Calculated properties

When a surface Ru atom (bonded to 9 Ru, and to C of the adsorbate; level with the adsorbate-free surface's top heavy atom; one of 2 alike) beside intact adsorbed CoCp2 on bare Ru(0001) (coverage 0.99 per nm²) is calculated with r2SCAN+rVV10 (remark: may be in another magnetic state), the shortest bond length Ru-Ru is 2.58 Å, the longest bond length Ru-Ru is 2.75 Å and the bond length Ru-C (to the adsorbate) is 2.26 Å.

We ran HSE06 ΔSCF on r2SCAN+rVV10 geometries on a surface Hf atom (bonded to 4 O and 2 F, and to P of the adsorbate; 1.0 Å below the adsorbate-free surface's top heavy atom) beside intact adsorbed PH3 on fluorinated m-HfO2(001) with 7.6 bridging F/nm² (0.95 nm⁻² coverage) (remark: its lab check passed, but had no case like this; one of several forms of this termination; the surface is metastable, as it has a lower form; its calibration, in a metal, may not carry over; less sure for a transition metal in a compound) and found that its core-level Hf 4f7/2 binding energy (from the vacuum level of the adsorbate-free surface, calibrated to one measured line) is 22.59 eV.

When antipolar orthorhombic (Pbca) HfO2 with Al on 12.5% of the cation sites and compensating vacancies on 3.12% of the O sites (clamped to the polar phase's (001) plane at +2% biaxial strain, in its own lowest orientation, one quasi-random Hf28Al4O62 cell) is calculated with HSE06 on r2SCAN+rVV10 geometries (remark: not checked against measurements; a more distorted form of the stress-free polar phase is lower), the energy relative to the polar Pca21 film is 41.3 meV per formula unit.

We ran rev-vdW-DF2 on the transition state for diffusion of C into the Si-terminated MnP-type RhSi(011) surface (axes b < a < c, 1.3 C atoms/nm², between its most stable site on the surface and that up to 2.15 Å deep) and found that its largest displacement of a host atom is 0.90 Å and its strain energy of the host lattice is 2.21 eV.

We ran PBEsol on HSE06 geometries on the point defect Ag_Ti in rutile titania in No. 136 (charge 0, spin 1/2, about D2h symmetry, nucleus: Ti with 6 O at 1.90 to 2.01 Å, 3.6 Å from the atom with the most spin, mean of 4 alike) (remark: not checked against measurements; this charge is never the stable one) and found that its quadrupole coupling eQVzz/h of ⁴⁷Ti is -22.9 MHz.

When the gas-phase dissociative ionization e⁻ + BMe3(NHMe2) → BMe3⁺ + HNMe2 + 2 e⁻ is calculated with CCSD(T)//ωB97X-D3(BJ) (remark: not checked against measurements), the thermochemical threshold energy at 0 K is 10.79 eV.

We ran r2SCAN on r2SCAN+rVV10 geometries on a surface Zn atom (bonded to 4 O; 1.3 Å below the adsorbate-free surface's top heavy atom) beside the adsorbed product of the step OH* + H2O2 → OOH* + H2O on hydroxylated wz-ZnO(0001) (5.6 μ-OH nm⁻²) (0.92 nm⁻² coverage) (remark: the slab has an unscreened polarization field; the product may have lower forms) and found that its Bader charge of Zn (ground state) is 1.29 e and its Bader charge of Zn (with the core hole, counting its charge) is 1.85 e.

We ran rev-vdW-DF2 on the band of the Si-O stretch of OH bonded to Si and Zr (one mode per cell) at the reacting site before the step Zr-O-H* + HfCl4 → Zr-O-HfCl3* + HCl (earlier: ZrCl4 binds at O-H and loses Cl as HCl, then H2O replaces the grafted group's Cl with OH, releasing HCl (three times)) on α-cristobalite SiO2(101) slab bearing 4.9 single silanols (≡Si-OH) per square nanometer of surface (cell covering 1.6 square nanometres) (remark: such values missed their lab check in r2SCAN+rVV10) and found that its harmonic wavenumber is 834 cm-1.

When wurtzite ZnS with Cd on 41.7% of the cation sites (stress-free, one quasi-random Zn28Cd20S48 cell) is calculated with HSE06 (remark: not checked against measurements), the lattice constant a is 3.971 Å and the lattice constant c is 6.484 Å.

When a Ga atom (bonded to 4 O; 3.95 Å from the defect) at an O vacancy (charge +2; the missing O was bonded to 3 Ga; nearest metals Ga at 2.0 Å, Ga at 2.0 Å, Ga at 2.3 Å, Ga at 2.8 Å and Ga at 3.0 Å) in amorphous In-Ga mixed oxide with a molar In-to-Ga ratio of 1:5 is calculated with LAK on r2SCAN geometries (remark: such values missed their lab check; a learned potential made the glass), the quadrupole coupling C_Q of ⁷¹Ga is 15.7 MHz.

When C-doped GaP (F-43m, 6.25% of P sites substituted, 1.5×10²¹ cm⁻³) (periodically repeated neutral dopants, lattice constants fixed at the undoped r2SCAN values, no SOC) is calculated with TASK on r2SCAN geometries (remark: not checked against measurements), the Fermi level below the valence band edge is 0.339 eV and the Fermi level below the conduction band edge is 2.716 eV.

When a Ga atom (bonded to 4 O; 2.77 Å from the defect) at interstitial H (charge -1; as H on metal; nearest metals In at 1.9 Å, In at 2.2 Å, Ga at 2.8 Å, Zn at 2.9 Å and In at 2.9 Å) in a-InGaZnO (In:Ga:Zn = 3:1:1) is calculated with HSE06 on r2SCAN geometries (remark: such values missed their lab check; a learned potential made the glass; usually not the lowest form at this charge; the sign means little, as η is near 1), the quadrupole coupling C_Q of ⁷¹Ga is -17.8 MHz.